Simulation summary

| compound | symmetry | case | functional | remark | result |
|---|---|---|---|---|---|
| yttrium scandium oxide Y2Sc2O | P4/mmm | - | rev-vdW-DF2 | - | electronic density of states near the Fermi level (within about 0.4 eV) 1.128 states/eV per atom |
| Fe6CoNi3 intermetallic | P4mm | Ag substituting for Fe (AgFe) (site 1 of 6), 16.7% Ag | GGA-PBEsol | doubtful: it relaxed to a cell whose proportions differ from the given one's by over 8% | electronic density of states near the Fermi level (within about 0.4 eV) 1.000 states/eV per atom; spin polarization near the Fermi level -35.17 %; net spin magnetization integrated over the cell 16.23 μB; largest atomic spin magnetic moment 2.689 μB |
| calcium iridium zinc germanide Ca2Ir4ZnGe3 | P-4m2 | neutral Ir vacancy (VIr) (site 3 of 3), 30-atom cell | DFT-LDA | - | electronic density of states near the Fermi level (within about 0.4 eV) 0.389 states/eV per atom |
| hafnium vanadium carbide Hf2VC3 | P-3m1 | N substituting for C (N(C)) (next to 3 Hf and 3 V), 1 in 12 | HSEsol | - | electronic density of states near the Fermi level (within about 0.4 eV) 0.248 states/eV per atom |
| A15 Cr3Si | - | In substituting for Si (InSi), 1 in 8 | HLE17 | - | electronic density of states near the Fermi level (within about 0.4 eV) 0.808 states/eV per atom |
| copper zinc germanide Cu6Zn5Ge | P2/m | neutral Cu vacancy (VCu) (next to 4 Cu, 2 Ge and 6 Zn), 24-atom cell | r2SCAN+SOC | - | electronic density of states near the Fermi level (within about 0.4 eV) 0.251 states/eV per atom |
| FeCu2Pt2Pd4 intermetallic | Imm2 | - | r2SCAN meta-GGA | - | electronic density of states near the Fermi level (within about 0.4 eV) 0.641 states/eV per atom; spin polarization near the Fermi level -19.96 %; largest atomic spin magnetic moment 3.484 μB; FePt4Pd4–FeCu4Pd4 mixing energy (I4/mmm endmembers as reference) -26.57 meV per atom |
| Ti4VO8 | C2/m | neutral O vacancy (next to 2 Ti and 1 V), 26-atom cell | GGA-PBEsol | - | electronic density of states near the Fermi level (within about 0.4 eV) 0.459 states/eV per atom; spin polarization near the Fermi level 10.90 %; net spin magnetization integrated over the cell 3.552 μB; largest atomic spin magnetic moment 1.204 μB |
| L12 Pt3In | Pm-3m | Y substituting for In, 1 in 8 | LDA (VWN) | - | electronic density of states near the Fermi level (within about 0.4 eV) 0.694 states/eV per atom |
| PtAg3 intermetallic | Pm-3m | Mo substituting for Pt (MoPt), 25% Mo | r2SCAN+SOC | - | electronic density of states near the Fermi level (within about 0.4 eV) 0.379 states/eV per atom; net spin magnetization integrated over the cell 4.191 μB; largest atomic spin magnetic moment 3.134 μB; maximum absolute m_orb over all atomic sites 0.047 μB |
| SrAgCu2Sb2 | P-3m1 | Ga substituting for Sb, 1 in 8 | vdW-DF3-opt1 | - | electronic density of states near the Fermi level (within about 0.4 eV) 0.378 states/eV per atom |
| Sr5Tl3 intermetallic | Fmmm | neutral Sr vacancy (VSr) (site 1 of 3), 32-atom cell | GGA-PBEsol | - | electronic density of states near the Fermi level (within about 0.4 eV) 1.117 states/eV per atom |
| LuWO4 | P2/c | - | vdW-DF-cx | - | electronic density of states near the Fermi level (within about 0.4 eV) 0.434 states/eV per atom |
| Hf4O | Pm-3m | Zr substituting for Hf (14-fold site), 1 in 32 | optB88-vdW | - | electronic density of states near the Fermi level (within about 0.4 eV) 0.754 states/eV per atom |
| Hf3S2SeTe3 | Cm | neutral Te-on-S antisite (site 2 of 2), 27-atom cell | r2SCAN meta-GGA | - | electronic density of states near the Fermi level (within about 0.4 eV) 0.141 states/eV per atom |
| NpCo2 | Fd-3m | La substituting for Np, 25% La | r2SCAN meta-GGA | doubtful: the cells may be in different spin or electronic states, so their differences needn't come from the stated change | electronic density of states near the Fermi level (within about 0.4 eV) 1.305 states/eV per atom; spin polarization near the Fermi level -43.86 %; net spin magnetization integrated over the cell 1.712 μB; largest atomic spin magnetic moment 3.643 μB |
| MoFeGa | P-62m | neutral Mo vacancy, 27-atom cell | optPBE-vdW | - | electronic density of states near the Fermi level (within about 0.4 eV) 0.752 states/eV per atom; spin polarization near the Fermi level -0.49 %; net spin magnetization integrated over the cell 0.207 μB; largest atomic spin magnetic moment 0.752 μB |
| Be12Fe intermetallic | I4/mmm | - | HISS | - | electronic density of states near the Fermi level (within about 0.4 eV) 0.097 states/eV per atom |
| AgCu6 | R-3 | - | HSE06 hybrid DFT | - | electronic density of states near the Fermi level (within about 0.4 eV) 0.227 states/eV per atom |
| SrNiCuGa intermetallic | R3m | Ba substituting for Sr (BaSr), 1 in 8 | r2SCAN+rVV10 | - | electronic density of states near the Fermi level (within about 0.4 eV) 0.511 states/eV per atom |
| ordered TiTa0.5Nb0.5C2 | Pmm2 | N substituting for C (NC) (site 4 of 4), 1 in 16 | HSE06 hybrid DFT | - | electronic density of states near the Fermi level (within about 0.4 eV) 0.223 states/eV per atom |
| TaNbMoWSe8 | Pm | - | BEEF-vdW | doubtful: the cells may differ in a second way, such as a distortion that only some of them made, so their differences needn't come from the stated change | electronic density of states near the Fermi level (within about 0.4 eV) 0.386 states/eV per atom |
| Ga2Al intermetallic | P4/mmm | neutral native Al interstitial (Al(i)), 54-atom cell | DFT-LDA | - | electronic density of states near the Fermi level (within about 0.4 eV) 0.373 states/eV per atom |
| CaPt4Ga6 | P-6m2 | Ni substituting for Pt (10-fold site), 1 in 12 | HSE06 hybrid DFT | - | electronic density of states near the Fermi level (within about 0.4 eV) 0.305 states/eV per atom |
| GeSi8C | R3m | - | GFN1-xTB (tight binding) | - | electronic density of states near the Fermi level (within about 0.4 eV) 0.083 states/eV per atom |
| HfMoFe4 intermetallic | F-43m | - | HISS | - | electronic density of states near the Fermi level (within about 0.4 eV) 0.300 states/eV per atom; spin polarization near the Fermi level 48.97 %; largest atomic spin magnetic moment 2.958 μB |
| uranium rhenium boride UReB3 | P63/mmc | Sc substituting for U (ScU), 1 in 12 | GGA-PBEsol | doubtful | electronic density of states near the Fermi level (within about 0.4 eV) 0.640 states/eV per atom |
| ordered Zr0.5Ti0.5SeTe | Pm | - | HISS | - | electronic density of states near the Fermi level (within about 0.4 eV) 0.159 states/eV per atom |
| YNbSn intermetallic | P4/nmm | neutral Nb-on-Y antisite (NbY), 24-atom cell | SCAN+rVV10 | - | electronic density of states near the Fermi level (within about 0.4 eV) 0.720 states/eV per atom |
| Ag2AuIn intermetallic | Fm-3m | - | HSE06 hybrid DFT | - | electronic density of states near the Fermi level (within about 0.4 eV) 0.225 states/eV per atom |
| Ti4Si2CN | P-3m1 | neutral N-on-C antisite, 32-atom cell | GGA-PBEsol | - | electronic density of states near the Fermi level (within about 0.4 eV) 0.407 states/eV per atom |
| Cs2IrClBr5 | I4mm | neutral Br vacancy (site 1 of 2), 36-atom cell | DFT-LDA | - | electronic density of states near the Fermi level (within about 0.4 eV) 0.782 states/eV per atom; spin polarization near the Fermi level -14.91 %; net spin magnetization integrated over the cell 2.648 μB; largest atomic spin magnetic moment 0.423 μB |